First-principles data

According to r²SCAN+rVV10, an (110)-oriented 180° domain boundary in polar orthorhombic HfO2, space group Pca2_1 (a twin that exchanges a and b, by the operation (b,a,-c)) (remark: not checked against measurements) has a domain wall energy of 565.8 mJ/m², an Eb for whole-wall migration by one step, oxygen staying within its cation tetrahedron of 112.3 mJ/m², a field that eliminates the Peierls barrier for rigid wall motion at 0 K, with oxygen retained in its cation tetrahedron of 15 MV/cm, a difference in polarization between the two sides of the wall, O staying in its cation tetrahedron of 108.0 μC cm⁻² and a normal expansion at the domain wall, δ⊥ of 6 pm.